DFT results

formula; space group; case; method; mean NN distance [Å]; geometric slab thickness excluding atomic radii [Å]; smallest interatomic separation [Å]
MgSc3In2; P-3m1, No. 164; (10-10) slab, 4.3 Å film; r2SCAN; 2.974; 3.485; 2.930